DFT results

PBE+D3(BJ) gives ordered In0.5Ga0.5Se [#164] an average volume per atom of 26.9 Å^3/atom.